Q: What does PET-OMat-S (machine-learned potential) give for a neutral Sc vacancy (6-fold site) in Sc2RhGeSi [C2/m] (30-atom cell, from the pure elements)?
A: The E_f is 2.95 eV.

Task: estimate the r²SCAN+SOC result for the PtRh2Ir (110) surface [P4/mmm] (9.6 Å thick layer).
Answer: surface formation energy 2.66 J/m²